DFT results

Task: estimate the G0W0@r²SCAN (with r²SCAN's spin-orbit coupling added) result for YSb15O24 in Pm.
Answer: calculated smallest direct gap from G0W0 with spin-orbit coupling 4.14 eV and calculated ΔEg (direct minus fundamental, SOC-corrected G0W0) 0.14 eV

Q: What does the study of a defect (r²SCAN, along one configuration coordinate) give for substitutional O on the N site in yttrium aluminum nitride (YAl7N8) in No. 8?
A: The full width at half maximum of the defect emission at 300 K is 0.77 eV and the defect Huang-Rhys factor S is 28.1.